DFT results

At the PBEsol level, RbBe4As3 (P4/mmm) (on the lattice of CsBe4As3) shows an electron band mass of 0.38 mₑ.